Computed values

With r2SCAN+rVV10 shifted to the HSE06 gap, we obtain for Sn2SeI2 [R-3m] a theoretical absorption onset energy minus bandgap of 0.57 eV, a direct absorption onset at α = 10 μm⁻¹ of 2.04 eV, an α_direct at λ = 589 nm of 13 per μm and a photovoltaic efficiency limit of a 0.5 μm film from direct optical transitions of 21.6 %.

With r²SCAN, we obtain for SnMn4Ti [F-43m] an unscreened Drude plasma frequency ħω_p of 2.03 eV, an energy of the lowest plasmon mode of 16.78 eV, a plasmonic quality factor −ε1/ε2 at 633 nm of 0.27, a solar absorptivity of the opaque material of 38 %, a daylight transmittance of a 10 nm film of 19 % and an average imaginary part of the interband relative permittivity (800–2500 nm) of 49.

Calculations on Au3Pd2Mn [Fddd] with r²SCAN yield a magnetic moment per atom of 0.00 μB per atom.

Calculations on Y4InTe2Se [P2/m] with r2SCAN+rVV10 yield an unscreened Drude plasma frequency ħω_p of 3.33 eV, a lowest bare plasma energy over all polarisations of 2.99 eV, an energy of the lowest plasmon mode of 14.21 eV, a solar absorptivity of the opaque material of 58 %, a daylight transmittance of a 10 nm film of 45 % and a bandwidth of hyperbolic dispersion of 0.00 eV.

Calculations on CdPuO6H2 [P1] with HSE yield a theoretical band gap Eg of 2.54 eV.

With r²SCAN, we obtain for In2PtRhBa [P4/nmm] a 11 component of the elastic stiffness tensor in Voigt notation of 115 GPa, a 12 component of the elastic stiffness tensor in Voigt notation of 59.0 GPa, a 13 component of the elastic stiffness tensor in Voigt notation of 69.9 GPa, a 33 component of the elastic stiffness tensor in Voigt notation of 116 GPa, a 44 component of the elastic stiffness tensor in Voigt notation of 17.3 GPa and a 66 component of the elastic stiffness tensor in Voigt notation of 21.9 GPa.

With HSE, we obtain for PbLi2Na2O4 [C2/m] a theoretical direct band gap of 3.02 eV, a theoretical band gap with SOC of 2.88 eV and a theoretical direct band gap with SOC of 3.02 eV.

Calculations on Cu2YCaSi2 [P-3m1] with r²SCAN yield a Ca 3d partial density of states at the Fermi level per eV per Ca atom of 0.13, an Y 4d partial density of states at the Fermi level per eV per Y atom of 0.26, a Cu 3d partial density of states at the Fermi level per eV per Cu atom of 0.096 and a Si 3p partial density of states at the Fermi level per eV per Si atom of 0.40.

Calculations on AcPa2O6 [P-3m1] with r²SCAN yield a Fermi-level DOS including spin-orbit effects of 0.49 per eV per atom.

With r2SCAN+rVV10, we obtain for Bi2Rb2S3F2 [C2/m] a volume of 24.7 Å^3/atom.

Calculations on SnCrTe3 [P2_1/m] with r2SCAN+rVV10 (remark: metallic, and in good metals electrons carry most of the heat) yield a B/G of 2.22, a longitudinal sound velocity of 2.91 km s⁻¹, a speed of sound (transverse waves) of 1.54 km s⁻¹, a Debye-averaged speed of sound of 1.72 km s⁻¹, a Debye temperature θD of 167 K and a theoretical minimum κL of 0.35 W/m·K.

With r2SCAN+U, we obtain for Cu2H3F6 [C2/c] an average Bader volume per Cu atom of 11.0 Å³, an average Bader volume per H atom of 0.9 Å³ and an average Bader volume per F atom of 15.9 Å³.

Calculations on Sn6Co4Mn [Cm] with r²SCAN yield a Fermi-level DOS including spin-orbit effects of 0.44 per eV per atom.

With r²SCAN, we obtain for γ-CuTi [P4/nmm] an absolute value of eQV_zz/h at the copper nucleus of 5.27 MHz and a frequency of the uppermost Cu NQR line of 2.64 MHz.

With r²SCAN, we obtain for BaPtCuGa5 [Imm2] a volume of 19.3 Å^3/atom.

With r2SCAN+U, we obtain for NiMg2SrF8 [Cmmm] an energy above the ground-state hull of 94 meV atom⁻¹ and a density of 3.74 g/cm³.

Calculations on PdNa2Se2 [Immm] with r2SCAN shifted to the HSE06 gap yield a n(0) of 2.68, a high-frequency dielectric constant ε∞ of 7.20, a refractive index at 589 nm of 3.49, a birefringence Δn at long wavelengths of 0.957, a birefringence at 589 nm of 2.011 and a direct absorption onset at α = 1 μm⁻¹ of 1.98 eV.

With r²SCAN, we obtain for Cr2InKO8 [R-3] a formation energy per atom of -1.93 eV atom⁻¹.

With r2SCAN+rVV10 shifted to the HSE06 gap, we obtain for H3OPF6 [P-1] a real part of the refractive index at 589 nm with the electric field 40° off the a axis of 1.38, a RI at 589 nm (vibration direction 40° from b) of 1.40 and a real part of the refractive index at 589 nm with the electric field 51° off the a axis of 1.41.

Calculations on C18H21O6P [P1] with r2SCAN+rVV10 shifted to the HSE06 gap yield a direct absorption onset at α = 1 μm⁻¹ of 5.01 eV, a theoretical absorption onset energy minus bandgap of 0.02 eV, a direct absorption onset at α = 10 μm⁻¹ of 5.02 eV, an α_direct at λ = 589 nm of 0.00 per μm and a photovoltaic efficiency limit of a 0.5 μm film from direct optical transitions of 0.0 %.

With HSE, we obtain for LiYSe2 [R-3m] a theoretical band gap Eg of 2.40 eV.

Calculations on SnZn2Rh4Zr [P4/mmm] with r²SCAN yield a closest Rh–Sn contact distance of 2.68 Å, a closest Rh–Zn contact distance of 2.68 Å and a closest Zr–Rh contact distance of 2.72 Å.

With r2SCAN+U, we obtain for K6Na2MnW6O24·12H2O [R-3m] a mh* (ab plane) of 15 mₑ and a hole effective mass along the c axis of 10 mₑ.

Calculations on La2ZnN2 [I4/mmm] with r²SCAN yield a rigidity modulus of 63.1 GPa, a Young's modulus (Y) of 158 GPa, a negative ratio of transverse to axial strain of 0.25, a density of 6.83 g/cm³, a bulk modulus −V(∂P/∂V) of 106 GPa and a universal anisotropy index A^U of 0.14.